| crystal | space group | system | functional | remark | result | lab value |
|---|---|---|---|---|---|---|
| L10 FeNi | P4/mmm | (110)-plane biaxial strain: +3% | DFT-LDA | - | magnetization M 1.47 μ_B/atom | unstrained Fe0.5Ni0.5 (alloy, Fm-3m): saturation moment per atom = 1.56 μB (single crystal, 300 K, disordered, volume magnetization) |
| NiO | - | sheet | DFT-LDA | - | electronic DOS in a window of about ±0.2 eV centered on the Fermi energy 0.962 states/eV per atom; electron spin polarization in an energy window around EF -26.91 %; largest on-site spin moment 0.717 μB | - |
| AlGa2P3 | P3m1 | - | PBE0@PBE | - | calculated Eg (direct) 3.326 eV | - |
| CoIrNiSi6 | P3m1 | - | MACE-MPA-0 (machine-learned potential) | - | polycrystalline shear modulus in the Voigt-Reuss-Hill approximation 44.43 GPa; E_Hill 122.9 GPa; elastic stiffness coefficient c11 229.1 GPa; elastic stiffness coefficient c12 138.8 GPa; elastic stiffness coefficient c13 144.4 GPa; elastic stiffness coefficient c33 264.2 GPa | - |
| Ba3O9Ti2Zr | P4mm | uniaxial strain ε = -0.5% along [001] | rigid-ion Morse (force field) | doubtful | E_strain 0.235 meV per atom; uniaxial normal stress (compression negative) -1.109 GPa | - |
| MoTe2 | - | nanosheet, biaxially strained in plane by +2.4% | HSE06@PBE | - | electron affinity (EA) 3.55 eV | - |
| AlSe | - | nanosheet, uniaxial Δa/a0 = +1.5%, with a the shortest lattice vector | r²SCAN | - | conduction-band effective mass 0.34 mₑ | - |
| IrO5W | Amm2 | - | r²SCAN+rVV10 | doubtful: it includes the strain energy of another functional's geometry | ΔHf -1.51 eV/atom | - |
| Sb2SnTe4 | - | nanosheet, biaxially strained in plane by +1.6% | GGA-PBE | - | electron affinity (EA) 4.54 eV | - |
| O2Si | C2/c | +1.6% strain along the [001] axis, no transverse cell relaxation | GGA-PBEsol | doubtful | mh* (harmonic average over directions) 2.340 mₑ | - |
| AlMoTaW5 | R3m | - | DFT-LDA | - | V/N 15.4 Å³ per atom | - |
| AlB5N4Sb2 | P3m1 | - | DFT-LDA | - | electronic DOS in a window of about ±0.4 eV centered on the Fermi energy 0.369 states/eV per atom | - |
| HfMoTi2O8 | P2 | - | GGA-PBEsol | - | magnetization M 0.15 μ_B/atom | - |
| I4Zr | P-43m | - | PBE0@PBE | - | calculated Eg (direct) 4.652 eV | - |
| HfSi4Ti3 | Pm | uniaxial strain ε = +1.2% along [001] | GGA-PBEsol | - | longest Si bond length in the first coordination shell 2.845 Å; mean transverse normal strain -0.325 % | - |
| Fe2MnNi8Pt | P4mm | - | DFT-LDA | - | magnetization M 1.17 μ_B/atom | - |
| Pt4Se7Te | Cm | - | optB88-vdW | doubtful: it relaxed to a cell whose proportions differ from the given one's by over 8% | electronic DOS in a window of about ±0.4 eV centered on the Fermi energy 0.277 states/eV per atom | - |
| Y2Mn2S7 | Fd-3m | - | DFT-LDA | - | largest on-site spin moment 3.159 μB | - |
| SnGe7 | Cm | +2% biaxial strain in the (001) plane | CHGNet 0.3.0 (machine-learned potential) | - | E_strain 1.175 meV per atom; ⟨σ∥⟩ (tension positive) 0.346 GPa | - |
| Ti3C2Ge | P63/mmc | -3% uniaxial strain along [1-100] | GGA-PBE | - | calculated band-gap energy 0.00 eV | unstrained Ti3C2Ge (MAX phase, P63/mmc): band gap = 0 eV (a metal, no gap) |
| ZrGeO4 | Cmmm | - | GGA-PBE | - | conduction-band effective mass 0.36 mₑ | - |
| cubic Cs3Sb | - | pressurized to 2 GPa | GGA-PBEsol | - | V/N 40.8 Å³ per atom | - |
| Pt2Pd3Ge2Si3 | P3m1 | - | SevenNet-0 (machine-learned potential) | doubtful: it relaxed to a cell whose proportions differ from the given one's by over 8% | V/N 17.0 Å³ per atom | - |
| GaInO3 | R3c | same cell size and shape as InAlO3 | WC | - | calculated Eg (direct) 2.073 eV | unstrained GaInO3 (β-Ga2O3 type, C2/m): band gap = 3.3 eV (approximate) |